Calculations on a C atom (in a molecule with no bond to the surface; bonded to 3 H and N; one of 6 alike) of intact adsorbed SiH(NMe2)3 on β-Si3N4 (0001) with surface densities of 6.0 nm⁻² for NH2 and 6.0 nm⁻² for NH (coverage 0.67 per nm²) with r2SCAN+rVV10 yield a minimum C–H bond length of 1.09 Å, a largest bond length d(C–H) of 1.10 Å, a C-N bond distance of 1.45 Å and a height above the topmost non-hydrogen atom of the adsorbate-free surface of 2.4 Å. Calculations on a C atom (in C3H9Si; bonded to 3 H and Si; one of 3 alike) of reacted SiHMe3 (split into C3H9Si (on Pt) and H (on Pt)) on pristine Pt(111) (coverage 0.94 per nm²) with r2SCAN+rVV10 (remark: other products may be lower) yield a minimum C–H bond length of 1.09 Å, a largest bond length d(C–H) of 1.10 Å, a C-Si bond distance of 1.87 Å and a height above the topmost non-hydrogen atom of the adsorbate-free surface of 3.3 Å. Calculations on a C atom (bonded to 3 H and N; one of 4 alike) of intact adsorbed Hf(NEtMe)4 on ZrO2(-111) (monoclinic, hydroxylated, bridging OH at 4.5 nm⁻²) (coverage 0.75 per nm²) with r2SCAN+rVV10 (remark: at best metastable, as a reacted form is lower; a bond of the surface opens) yield a minimum C–H bond length of 1.09 Å, a largest bond length d(C–H) of 1.10 Å, a C-N bond distance of 1.48 Å and a height above the topmost non-hydrogen atom of the adsorbate-free surface of 1.8 Å. With r2SCAN+rVV10, we obtain for a C atom (bonded to 3 H and N; one of 8 alike) of intact adsorbed Sn(NMe2)4 on fluorinated (-111) surface of monoclinic HfO2 with 18.3 F atoms per nm² (coverage 0.76 per nm²) (remark: the surface is metastable, as it has a lower form; a bond of the surface opens) a minimum C–H bond length of 1.09 Å, a largest bond length d(C–H) of 1.10 Å, a C-N bond distance of 1.49 Å and a height above the topmost non-hydrogen atom of the adsorbate-free surface of 1.9 Å. Calculations on a C atom (bonded to 3 H and N; C-N 1.38 Å; one of 3 alike) of intact adsorbed Al(NMe2)3 on O-covered Ir(111) (0.25 ML, fcc sites, 2×2) (coverage 0.98 per nm²) with r2SCAN+rVV10 yield a minimum C–H bond length of 1.09 Å, a largest bond length d(C–H) of 1.23 Å and a height above the topmost non-hydrogen atom of the adsorbate-free surface of 1.7 Å. Calculations on a C atom (bonded to 3 H and C; one of 8 alike) of intact adsorbed Ti(OiPr)4 on pristine Ru(0001) (coverage 0.63 per nm²) with r2SCAN+rVV10 yield a minimum C–H bond length of 1.09 Å, a largest bond length d(C–H) of 1.10 Å, a C–C bond length of 1.51 Å and a height above the topmost non-hydrogen atom of the adsorbate-free surface of 3.7 Å. With r2SCAN+rVV10, we obtain for a C atom (in CH3; bonded to 3 H, and to 2 Cu of the surface; one of 2 alike) of reacted InMe3 (split into CH3In (on Cu) and 2 × CH3 (on Cu)) on pristine Cu(100) (coverage 0.99 per nm²) (remark: other products may be lower) a minimum C–H bond length of 1.09 Å, a largest bond length d(C–H) of 1.11 Å, a d_min(C_ads–Cu_surf) of 2.09 Å, a longest adsorbate–surface C–Cu bond of 2.18 Å and a height above the topmost non-hydrogen atom of the adsorbate-free surface of 1.9 Å. Calculations on a C atom (bonded to 3 H and N; one of 2 alike) of intact adsorbed SiMe3(NMe2) on hydroxyl-terminated wurtzite ZnO(0001) with bridging OH at a surface density of 5.6 nm⁻² (coverage 0.92 per nm²) with r2SCAN+rVV10 (remark: the slab has an unscreened polarization field; a bond of the surface opens) yield a minimum C–H bond length of 1.09 Å, a largest bond length d(C–H) of 1.10 Å, a C-N bond distance of 1.49 Å and a height above the topmost non-hydrogen atom of the adsorbate-free surface of 1.5 Å. With r2SCAN+rVV10, we obtain for a C atom (in CH2In; bonded to 2 H and In) of the adsorbed product of the step O-InMe2* → O-In(CH2)* + CH4 (earlier: InMe3 binds at O-H and loses Me as CH4) on hydroxylated α-cristobalite SiO2(101) (single silanols, 4.9 OH/nm²) (coverage 0.61 per nm²) (remark: the product may have lower forms) a minimum C–H bond length of 1.09 Å, a largest bond length d(C–H) of 1.10 Å, a C-In bond distance of 2.03 Å and a height above the topmost non-hydrogen atom of the adsorbate-free surface of 2.6 Å. With r2SCAN+rVV10, we obtain for a C atom (in C2H5; bonded to 2 H and C, and to Pd of the surface; one of 2 alike) of reacted GaEt3 (split into C2H5Ga (on Pd) and 2 × C2H5 (on Pd)) on pristine Pd(111) (coverage 0.95 per nm²) (remark: other products may be lower) a minimum C–H bond length of 1.09 Å, a largest bond length d(C–H) of 1.10 Å, a C–C bond length of 1.51 Å, a C(adsorbate)-Pd(surface) bond distance of 2.05 Å and a height above the topmost non-hydrogen atom of the adsorbate-free surface of 2.2 Å. With r2SCAN+rVV10, we obtain for a C atom (in C2H6Ga; bonded to 3 H and Ga; one of 2 alike) of the adsorbed product of the step GaMe3 → GaMe2* + Me* on bare TiN(100) (coverage 0.86 per nm²) (remark: the program warned about the relaxation's electronic state; the product may have lower forms) a minimum C–H bond length of 1.09 Å, a largest bond length d(C–H) of 1.10 Å, a C-Ga bond distance of 2.03 Å and a height above the topmost non-hydrogen atom of the adsorbate-free surface of 2.7 Å. With r2SCAN+rVV10, we obtain for a C atom (in C2H5Zn; bonded to 3 H and C) of the adsorbed product of the step O-H* + ZnEt2 → O-ZnEt* + C2H6 on (OH + H)/GaAs(110) (one Ga-OH bond per top Ga, one As-H bond per top As) (coverage 0.74 per nm²) (remark: the surface is metastable, as it has a lower form; the product may have lower forms) a minimum C–H bond length of 1.09 Å, a largest bond length d(C–H) of 1.10 Å, a C–C bond length of 1.53 Å and a height above the topmost non-hydrogen atom of the adsorbate-free surface of 2.2 Å. With r2SCAN+rVV10, we obtain for a C atom (bonded to 2 H, C and Al; C-C 1.53 Å, C-Al 1.98 Å) of intact adsorbed AlEt3 on pristine Co(0001) (coverage 1.19 per nm²) (remark: partly dissociated, with a bond stretched by over 18%; at best metastable, as a reacted form is lower) a minimum C–H bond length of 1.09 Å, a largest bond length d(C–H) of 1.10 Å and a height above the topmost non-hydrogen atom of the adsorbate-free surface of 3.6 Å.